First-principles data

HfRu3C [Pm-3m], +1.6% biaxial strain in the (110) plane by SevenNet-l3i5 (machine-learned potential) => strain energy 6.889 meV/atom, half-trace of the in-plane stress tensor (compression negative) 5.053 GPa
corundum-type indium oxide, -3% uniaxial strain along [1-100] by DFT-PBEsol => strain energy 6.989 meV/atom, tension-positive uniaxial stress -5.612 GPa